Formula	System	Theory	Mean Bader charge of Zr [e]	Mean Bader charge of O [e]
t-ZrO2 (P42/nmc)	-1% biaxial strain relative to the polar phase's (011) plane, lowest-energy orientation for this phase	r2SCAN+rVV10	2.70	-1.35